First-principles data

We ran one-shot HSE06 on r2SCAN+rVV10 orbitals and geometries on a free-standing (101) film of 8 cation layers cut from polar orthorhombic (Pca21) ZrO2 (polar axis c, at +3% biaxial strain, bare) (remark: not checked against measurements; it may have no barrier to the lower form; only metastable; the k-mesh can miss a band edge) and found that its ionization energy at the positive polar face is 6.18 eV, its IP (P⁻ surface) is 7.07 eV, its electron affinity (positive polarization face) is 1.47 eV, its EA of the negatively polarized surface is 2.35 eV and its calculated band gap (counting any surface states) is 4.71 eV. When an unsupported 6-cation-layer Hf0.5Zr0.5O2 (100) slab cleaved from the monoclinic P21/c phase (Hf and Zr planes interleaved one by one, top and bottom faces each gaining 1 O as peroxide per 27 Å² cell) is calculated with HSE06 on r2SCAN+rVV10 geometries (remark: this method missed its lab check; the k-mesh can miss a band edge), the depth of the bulk valence band maximum below the higher of the two surface vacuum levels is 9.70 eV and the IP (bulk VBM, lower-vacuum-level side) is 8.71 eV. We ran one-shot HSE06 on r2SCAN+rVV10 orbitals and geometries on a free-standing HfO2 slab (parent phase: non-polar orthorhombic Pbcn, orientation: (011), cation layers: 5) (indexing cell: 4.9 × 5.7 × 5.2 Å, adsorbates: none) (remark: not checked against measurements; it may have no barrier to the lower form; only metastable; the k-mesh can miss a band edge) and found that its two-surface average ionization energy (IE) is 7.41 eV, its depth of the conduction band minimum below the vacuum level, averaged over both faces is 1.79 eV and its calculated band gap (counting any surface states) is 5.62 eV.